DFT results

formula	symmetry	case	functional	remark	result
SrMnSi	P4/nmm	-	DFT-PBEsol	-	orbital moment of the most magnetic element 0.028 μB; Poisson's ratio (Hill average) 0.211; longitudinal speed of sound in a polycrystal 4.035 km/s; transverse speed of sound in a polycrystal 2.442 km/s; elastic Debye temperature 281.8 K
W$_{2}$CoPtNi$_{2}$	P4mm	-	DFT (LDA)	-	orbital moment of the most magnetic element 0.025 μB; Poisson's ratio (Hill average) 0.329; longitudinal speed of sound in a polycrystal 5.239 km/s; transverse speed of sound in a polycrystal 2.647 km/s; elastic Debye temperature 380.1 K
MoCo$_{3}$	P$\bar{6}$m2	-	rVV10	-	orbital moment of the most magnetic element 0.095 μB
TaRhCoPt	Pmmm	+1% uniaxial strain along [001]	DFT-PBEsol	-	orbital moment of the most magnetic element 0.001 μB; energy relative to the unstrained cell 1.219 meV/atom; uniaxial stress, positive in tension 2.941 GPa
MnCoGe	I4mm	-	DFT (LDA)	-	orbital moment of the most magnetic element 0.029 μB
ScFeC2	Amm2	+0.8% biaxial strain in the (001) plane	DFT-r2SCAN	doubtful	orbital moment of the most magnetic element 0.044 μB; energy relative to the unstrained cell 1.098 meV/atom; mean in-plane stress, positive in tension 2.088 GPa
HfFe$_{4}$Al$_{8}$	I4/mmm	at 2.5 GPa	DFT-r2SCAN	doubtful	orbital moment of the most magnetic element 0.048 μB
Mn$_{2}$FeGa	P4/mmm	-	DFT (LDA)	-	orbital moment of the most magnetic element 0.052 μB
MnPd$_{2}$Sn	Fm$\bar{3}$m	-	DFT-PBEsol	-	orbital moment of the most magnetic element 0.012 μB
Mn$_{3}$Ge	Pm$\bar{3}$m	+3% uniaxial strain along [001]	WC	-	orbital moment of the most magnetic element 0.021 μB; energy relative to the unstrained cell 2.816 meV/atom; uniaxial stress, positive in tension 2.976 GPa
B2 MnPd	Pm$\bar{3}$m	-1.2% biaxial strain in the (001) plane	WC	not the ground state	orbital moment of the most magnetic element 0.016 μB; mean in-plane stress, positive in tension 0.584 GPa
TiTa$_{2}$Fe$_{3}$	P4/mmm	-	DFT (LDA)	-	orbital moment of the most magnetic element 0.021 μB; Poisson's ratio (Hill average) 0.366; longitudinal speed of sound in a polycrystal 5.257 km/s; transverse speed of sound in a polycrystal 2.415 km/s; elastic Debye temperature 344.6 K